Crystal, Symmetry, Theory, Remark, Alloy formation enthalpy from the Cmmm parent compounds VCu5 and MoCu5 [meV per atom]
monoclinic Cu10MoV, C2/m, optPBE-vdW, doubtful: it includes the strain energy of another functional's geometry, 9.201